According to PBE0-D3(BJ)//ωB97X-D3(BJ), electron-impact dissociative attachment of CH2FI gas forming CHFI and H⁻ (remark: not checked against measurements) has a reaction threshold energy from thermochemistry at 0 K of 3.45 eV.
At the r2SCAN-D4//ωB97X-D3(BJ) level, the gas-phase reaction e + SiF3(NCO) → NCO⁺ + SiF3 + 2e (remark: not checked against measurements) shows a reaction threshold energy from thermochemistry at 0 K of 17.01 eV.
At the B2GP-PLYP-D3(BJ)//ωB97X-D3(BJ) level, the gas-phase dissociative ionization e⁻ + Ga(MeCp)Me2 → Ga(MeCp)Me⁺ + CH3 + 2 e⁻ (remark: not checked against measurements) shows a reaction threshold energy from thermochemistry at 0 K of 8.33 eV.
At the B2GP-PLYP-D3(BJ)//ωB97X-D3(BJ) level, the gas-phase ion-pair formation e⁻ + GeH2(NMe2)2 → GeH(NMe2)2⁺ + H⁻ + e⁻ (remark: not checked against measurements) shows a reaction threshold energy from thermochemistry at 0 K of 8.59 eV.
At the r2SCAN-D4//ωB97X-D3(BJ) level, the gas-phase dissociative ionization e⁻ + GaMe2(NMe2) → GaMe2 + NMe2⁺ + 2 e⁻ (remark: not checked against measurements; a ground state's spin is unsure; the ion is taken intact, though it has a lower isomer) shows a reaction threshold energy from thermochemistry at 0 K of 11.79 eV.
At the r2SCAN-D4//ωB97X-D3(BJ) level, neutral loss of CO on electron ionization of gaseous MoCl2(CO)3 (products: MoCl2(CO)2⁺ + CO + 2 e⁻) (remark: not checked against measurements; a ground state's spin is unsure) shows a reaction threshold energy from thermochemistry at 0 K of 9.52 eV.
According to B2GP-PLYP-D3(BJ)//ωB97X-D3(BJ), the gas-phase ion-pair formation e⁻ + CF3C≡CH → CF2CCH⁺ + F⁻ + e⁻ (parent molecule: 3,3,3-trifluoropropyne) (remark: not checked against measurements) has a reaction threshold energy from thermochemistry at 0 K of 9.68 eV.
According to ωB97M-V//ωB97X-D3(BJ), dissociative electron attachment to gas-phase LaF3 yielding LaF2⁻ + F (remark: not checked against measurements) has a reaction threshold energy from thermochemistry at 0 K of 5.83 eV.
At the ωB97M-V//ωB97X-D3(BJ) level, the reaction SOCl2(g) + e⁻ → SOCl⁺(g) + Cl⁻(g) + e⁻ (remark: not checked against measurements) shows a reaction threshold energy from thermochemistry at 0 K of 8.08 eV.
At the PBE0-D3(BJ)//ωB97X-D3(BJ) level, the gas-phase ion-pair formation e⁻ + GaMe3(NH3) → GaMe2(NH3)⁺ + CH3⁻ + e⁻ (remark: not checked against measurements) shows a reaction threshold energy from thermochemistry at 0 K of 8.20 eV.
At the PBE0-D3(BJ)//ωB97X-D3(BJ) level, the gas-phase dissociative ionization e⁻ + ZrCpF → ZrCp⁺ + F + 2 e⁻ (remark: not checked against measurements) shows a reaction threshold energy from thermochemistry at 0 K of 12.18 eV.
At the PBE0-D3(BJ)//ωB97X-D3(BJ) level, Te(SiH3)⁻ formation from gaseous Te(SiH3)2 by electron-induced dipolar dissociation with loss of SiH3⁺ (remark: not checked against measurements) shows a reaction threshold energy from thermochemistry at 0 K of 8.56 eV.
According to PBE0-D3(BJ)//ωB97X-D3(BJ), the gas-phase DEA channel BH2(CH=CH2) + e⁻ → C2H3⁻ + BH2 (remark: not checked against measurements) has a reaction threshold energy from thermochemistry at 0 K of 4.39 eV.
According to B2GP-PLYP-D3(BJ)//ωB97X-D3(BJ), the gas-phase dissociative electron attachment e⁻ + Si(iBu)Cl2 → Si(iBu)Cl⁻ + Cl (remark: not checked against measurements) has a reaction threshold energy from thermochemistry at 0 K of 2.51 eV.
According to ωB97M-V//ωB97X-D3(BJ), the gas-phase dissociative electron attachment e⁻ + SnMe3(OMe) → SnMe3⁻ + OCH3 (remark: not checked against measurements) has a reaction threshold energy from thermochemistry at 0 K of 1.91 eV.
According to B2GP-PLYP-D3(BJ)//ωB97X-D3(BJ), the gas-phase dissociative electron attachment e⁻ + ZnMeCl → ZnCl + CH3⁻ (remark: not checked against measurements) has a reaction threshold energy from thermochemistry at 0 K of 3.17 eV.
At the B2GP-PLYP-D3(BJ)//ωB97X-D3(BJ) level, dissociative electron attachment to gas-phase NiO(OH) yielding Ni(OH)⁻ + O (remark: not checked against measurements; a ground state's spin is unsure) shows a reaction threshold energy from thermochemistry at 0 K of 2.73 eV.
At the PBE0-D3(BJ)//ωB97X-D3(BJ) level, the gas-phase dissociative electron attachment e⁻ + InH(NMe3) → In(NMe3) + H⁻ (remark: not checked against measurements) shows a reaction threshold energy from thermochemistry at 0 K of 1.90 eV.
At the B2GP-PLYP-D3(BJ)//ωB97X-D3(BJ) level, the gas-phase dissociative ionization e⁻ + InMe2(dmp) → InMe(dmp) + CH3⁺ + 2 e⁻ (dmp: 3-dimethylaminopropyl) (remark: not checked against measurements) shows a reaction threshold energy from thermochemistry at 0 K of 12.54 eV.
According to ωB97M-V//ωB97X-D3(BJ), the gas-phase dissociative electron attachment e⁻ + In(MeCp)Me → InMe + MeCp⁻ (remark: not checked against measurements) has a reaction threshold energy from thermochemistry at 0 K of -0.52 eV.
At the ωB97M-V//ωB97X-D3(BJ) level, the gas-phase ion-pair formation e⁻ + CH2NMe2 → CH3N(CH)CH3⁺ + H⁻ + e⁻ (parent molecule: dimethylaminomethyl radical) (remark: not checked against measurements) shows a reaction threshold energy from thermochemistry at 0 K of 9.74 eV.
According to r2SCAN-D4//ωB97X-D3(BJ), the reaction WF3(NH2)(g) + e⁻ → WF3⁺(g) + NH2⁻(g) + e⁻ (remark: not checked against measurements; a ground state's spin is unsure) has a reaction threshold energy from thermochemistry at 0 K of 11.45 eV.
At the PBE0-D3(BJ)//ωB97X-D3(BJ) level, the gas-phase dissociative electron attachment e⁻ + AlMe(O2CH) → Al(O2CH)⁻ (rearranged) + CH3 (remark: not checked against measurements) shows a reaction threshold energy from thermochemistry at 0 K of 1.70 eV.
At the ωB97M-V//ωB97X-D3(BJ) level, the gas-phase ion-pair formation e⁻ + FeCp(SiH3)(CO)2 → FeCp(CO)2⁺ + SiH3⁻ + e⁻ (remark: not checked against measurements; the double hybrid and the other functionals disagree) shows a reaction threshold energy from thermochemistry at 0 K of 7.87 eV.